Calculated properties

When a film of CuZn (110) on diamond-structured C (110) is calculated with r2SCAN+rVV10 with HSE06 band edges, the Schottky barrier Φ_n is 4.04 eV.
When a film of In (101) on MgO (001) is calculated with r2SCAN+rVV10 with HSE06 band edges, the Schottky barrier Φ_n is 3.39 eV.